Computed values

formula & space group & observed & functional & remark & E$_{form}$ [eV atom⁻¹] \\
\hline
BaSrPtGe & R3m, #160 & - & DFT-PBEsol & - & -0.71 \\
SrZn$_{2}$InGa & Imm2, #44 & - & DFT-r2SCAN & - & -0.39 \\
Sr$_{2}$NiF$_{6}$ & P$\bar{3}$m1, #164 & - & DFT-r2SCAN & - & -3.53 \\
MgScPd$_{5}$Pt & I2$_{1}$2$_{1}$2$_{1}$, #24 & - & DFT-PBEsol & - & -0.69 \\
Ta$_{2}$ReMn & Pmma, #51 & - & DFT-PBEsol & - & -0.31 \\
CuAgZnSiS$_{4}$ & Pc, #7 & - & DFT-PBEsol & - & -0.54 \\
Ta$_{6}$TiC$_{7}$ & R$\bar{3}$m, #166 & - & r2SCAN-L & doubtful: it includes the strain energy of another functional's geometry & -0.74 \\
ordered Ba$_{0.5}$Ca$_{1.5}$AuO$_{2}$Cl & Pm, #6 & - & DFT-r2SCAN & - & -2.32 \\
Au$_{3}$Zn & P$\bar{6}$m2, #187 & - & DFT-PBEsol & - & -0.09 \\
CrRh$_{3}$ & P6$_{3}$/mmc, #194 & - & PET-OMat-S (machine-learned potential) & - & -0.13 \\
Sc$_{6}$ZnCd$_{4}$Si & Amm2, #38 & - & DFT-PBEsol & - & -0.38 \\
Y3PtAu2In3 & P-62m & - & DFT-HSE06 & doubtful: it includes the strain energy of another functional's geometry & -0.98 \\
Hf4Ti4NiPd3 & Pm & - & DFT-PBEsol & - & -0.38 \\
cubic magnesium silicide & - & formation enthalpy -63.59 kJ/mol, or -0.2197 eV/atom (cubic) & DFT-r2SCAN & - & -0.20 \\
VW$_{2}$Si$_{6}$ & I4/mmm, #139 & - & r2SCAN+SOC & - & -0.33 \\
MgYPdAg & F$\bar{4}$3m, #216 & - & r2SCAN+D3(BJ) & - & -0.54 \\
ordered Mo$_{0.5}$W$_{0.5}$IrRh$_{3}$Ni$_{3}$ & I$\bar{4}$2m, #121 & - & DFT-r2SCAN & - & -0.01 \\
In$_{2}$AlTe$_{3}$ & C2/m, #12 & - & rev-vdW-DF2 & - & -0.32 \\
CaAuSb & P6$_{3}$mc, #186 & - & DFT-r2SCAN & - & -0.93 \\
WCl3Br & Immm & - & rVV10 & - & -0.99 \\
Ag$_{4}$Cu & C2/c, #15 & - & DFT-PBEsol & - & 0.06 \\
GaGe3C3N & Pm & - & SCAN & doubtful: it includes the strain energy of another functional's geometry & 0.17 \\
Ti$_{2}$N$_{2}$S & Cmc2$_{1}$, #36 & - & DFT-r2SCAN & - & -1.47 \\
Ba4SbBiO & I4mm & - & DFT-r2SCAN & - & -1.75 \\